Calculated properties

At the DFT (LDA) level, Au substituting for Si (site 2 of 2) in SiO2 (P212121) (1 in 16) shows a M_tot per cell of 1 Bohr magnetons and a largest atomic spin magnetic moment of 0.264 Bohr magnetons.
At the PET-OMAD-S (machine-learned potential) level, a (1 1 0)-oriented surface of In3P2Sb (Cmc21) (4.2 Å thick) shows a surface formation energy of 0.46 J/m2.
At the DFT (r2SCAN) level, O replacing F (O_F) in SrY2F8 (P4/mmm) (1 in every 24 substituted) shows a substitutional energy of 3.96 eV.
At the DFT (PBEsol) level, a (100) film of Co2Ge (about 7 Å thick, with Ni for the outermost Co) shows a work function Φ of 4.72 eV.
According to DFT (PBEsol), ZrNiCuAl (F-43m) has a computed energy band gap of 0.00 eV.
According to HSE12s, the (311) surface of VIr3 (Pm-3m) (3.4 Å film) has a computed energy band gap of 0.00 eV.
At the DFT (r2SCAN) level, the neutral Si vacancy (V_Si) (next to 2 Ir and 7 Ti) in Ti3Ir2Si3 (Cmcm) (relative to the pure elements, supercell of 48 atoms) shows an E_form of 3.80 eV.
According to EAM (force field), Pd5Au2Cu (I4/mmm) has a bulk modulus K of 176 GPa.
According to DFT (PBEsol), the (101) surface of Y5PdIn4 (P4/mmm) (10.3 Å film) has a DOS near EF (about ±0.2 eV) of 0.904 states/eV per atom.
At the optPBE-vdW level, a (1 0 1)-oriented surface of NbSn2 (I4/mcm) (10.8 Å thick) (remark: doubtful: it includes the strain energy of another functional's geometry) shows a surface formation energy of 1.05 J/m2.
At the PBEsol+DMFT level, a (110)-oriented slab of Co2Pt2NiAl (~8 Å thick) shows a maximum dynamically screened moment of a d shell in the paramagnetic state of 1.791 Bohr magnetons and a maximum equal-time d-shell moment of 1.975 Bohr magnetons.
At the DFT (LDA) level, a (10-10)-oriented surface of NbIrIn (P-62m) (13.3 Å thick) (remark: doubtful: it includes the strain energy of another functional's geometry) shows a surface formation energy of 2.45 J/m2.
According to DFT (r2SCAN), KNa2Ag3P2 (R-3m) has a unit-cell edge length a of 5.672 angstrom and a length of lattice vector c of 19.93 angstrom.
According to hybrid DFT (HSE06), NbWPd2Si2 (P21/m) has a computed energy band gap of 0.00 eV.
At the PET-MAD-S 1.6 (machine-learned potential) level, In replacing Sn (In_Sn) in Nb4SnC2P (P-6m2) (1 in every 4 substituted) shows a substitutional energy of -0.28 eV.
At the r2SCAN+SOC level, a (0 1 0)-oriented surface of In8GaBi2 (Immm) (8.0 Å thick) shows a surface formation energy of 0.34 J/m2.